Computed values

## BaNpO3 in Pm-3m
r2SCAN results
remark: the magnetic order is undecided
net magnetization: 0.00 T

## ScFe6Al6 in Immm
r2SCAN results
net magnetization: 0.76 T
spin polarization ratio at the Fermi energy (absolute value): 1 %
E(lowest non-FM order) − E(FM): 5 meV per magnetic atom

## tetragonal VTaO4 in I4_1md
r2SCAN results
net magnetization: 0.35 T
E(lowest non-FM order) − E(FM): 10 meV per magnetic atom

## CaFeO3 in Pnma
r2SCAN results
remark: the magnetic order is undecided
net magnetization: 0.86 T
spin polarization ratio at the Fermi energy (absolute value): 2 %
E(lowest non-FM order) − E(FM): 1 meV per magnetic atom

## rhombohedral VGaMn3Se8 in R3m
r2SCAN results
net magnetization: 0.00 T
spin polarization ratio at the Fermi energy (absolute value): 0.00 %

## Heusler Rh2MnSn in Fm-3m
r2SCAN results
net magnetization: 0.96 T
spin polarization ratio at the Fermi energy (absolute value): 64 %
E(lowest non-FM order) − E(FM): 60 meV per magnetic atom
experimental value: saturation moment per atom = 0.775 μB (L2_1)

## tetragonal CoCu2Sr2O2S2 in I4/mmm
r2SCAN results
net magnetization: 0.00 T

## CaCrO3 in Pnma
r2SCAN results
net magnetization: 0.00 T
E(lowest non-FM order) − E(FM): -25 meV per magnetic atom